Computed values

Task: estimate the PBEsol result for Zn7Sn3 (space group No. 12).
Answer: average Zn-site bond length (12 nearest neighbors) 3.008 Å